| Crystal | Symmetry | System | Theory | Remark | Result |
|---|---|---|---|---|---|
| a-In–Ga–Zn–O with cation ratio In:Ga:Zn = 10:1:1 | - | O atom (bonded to 5 In at 2.17 to 2.56 Å), defect-free, melt-quenched sample 5 | HSE06 on r²SCAN geometries | such values missed their lab check; a learned potential made the glass | quadrupole coupling C_Q of ¹⁷O 2.92 MHz |
| ordered Hf0.5Zr0.5O2 | No. 7 | substitutional aluminum on the hafnium site adjacent to substitutional tantalum on the hafnium site (AlHf–TaHf), polar orthorhombic phase, Hf and Zr in alternate (001) planes, charge +1, spin 1/2, about C1 symmetry, nucleus: Zr with 7 O at 2.01 to 2.37 Å, 2.37 Å from the atom with the most spin | HSE06 | the isotropic part is numerically unsure by about 3 MHz; the isotropic part lacks core polarization | isotropic ⁹¹Zr hyperfine coupling a 3.87 MHz |